DFT results

Formula  Symmetry  Case  Method  Volume strain εV [%]
hexagonal Re1 S4 W1  P6̄m2  at 2 GPa  rev-vdW-DF2  -4.133
tetragonal Al5 Co1 Rh4  P4/m  at 10 GPa  GGA-PBEsol  -4.254
hexagonal In1 O3 Sc1  P6₃/mmc  at 3 GPa  GGA-PBEsol  -1.741
TaReSe4  P-6m2  at 1.5 GPa  PBE+D3(BJ)  -2.995
Sr2HfTiO6  P4/mmm  at 3 GPa  GGA-PBE  -1.740
tetragonal Ba2 O6 Sn1 Ti1  P4/mmm  at 12 GPa  GGA-PBE  -6.659
tetragonal Fe1 Na1 Nb2 O6  P4/mmm  at 5 GPa  GGA-PBE  -2.513
tetragonal O5 Sb1 Ta1  I4mm  at 8 GPa  r²SCAN  -5.735
CdI2-type palladium ditelluride  -  at 8 GPa  r²SCAN  -10.01
Sn2PtSe6  P-3m1  at 1.5 GPa  PBE+D3(BJ)  -3.551
rhombohedral Al2 Ga1 In1 O6  R3  at 5 GPa  GGA-PBEsol  -2.271
LaCuNCl  R3m  at 1.5 GPa  GGA-PBE  -2.343